Calculated properties

Q: What does SCAN give for Mo2SnC in P-6m2?
A: The cell volume per atom is 14 A^3/atom.

Q: What does HSE06 give for Sr2CuO2F2 in I4/mmm?
A: The electronic DOS in a window of about ±0.2 eV centered on the Fermi energy is 0.083 states/eV per atom.